First-principles data

Se2F [C2/m] was studied in rev-vdW-DF2 (remark: doubtful), where its mean distance from the F site to its 2 nearest neighbours equals 2.301 Å.